* amorphous In-Zn-O with In:Zn = 5:1, defect-free, melt-quenched sample 7: LAK ΔSCF on r²SCAN geometries (remark: such values missed their lab check; a learned potential made the glass) change in the mean binding-energy difference O 1s less In 3d (relative to crystalline In2O3) -0.14 eV, change in the mean binding-energy difference O 1s less Zn 2p (relative to crystalline ZnO) -0.55 eV
* amorphous In-Zn-O with In:Zn = 1:1, defect-free, melt-quenched sample 6: LAK ΔSCF on r²SCAN geometries (remark: such values missed their lab check; a learned potential made the glass) change in the mean binding-energy difference O 1s less In 3d (relative to crystalline In2O3) -0.08 eV, change in the mean binding-energy difference O 1s less Zn 2p (relative to crystalline ZnO) -0.59 eV
* amorphous In-Zn oxide (In:Zn = 1:3), defect-free, quenched sample 6: HSE06 ΔSCF on r²SCAN geometries (remark: such values missed their lab check; a learned potential made the glass) change in the mean binding-energy difference O 1s less In 3d (relative to crystalline In2O3) -0.14 eV, change in the mean binding-energy difference O 1s less Zn 2p (relative to crystalline ZnO) -0.43 eV
* a-In–Ga–Zn–O with cation ratio In:Ga:Zn = 1:3:6, pristine structure: HSE06 ΔSCF on r²SCAN geometries (remark: such values missed their lab check; a learned potential made the glass) change in the mean binding-energy difference O 1s less In 3d (relative to crystalline In2O3, highest of 8 quenched samples) 0.33 eV, scatter (1σ) of the change in the mean binding-energy difference O 1s less In 3d (over 8 quenched samples) 0.1 eV, change in the mean binding-energy difference O 1s less Zn 2p (relative to crystalline ZnO, mean over 8 quenched samples) -0.24 eV, change in the mean binding-energy difference O 1s less Zn 2p (relative to crystalline ZnO, lowest of 8 quenched samples) -0.28 eV, change in the mean binding-energy difference O 1s less Zn 2p (relative to crystalline ZnO, highest of 8 quenched samples) -0.20 eV, scatter (1σ) of the change in the mean binding-energy difference O 1s less Zn 2p (over 8 quenched samples) 0.03 eV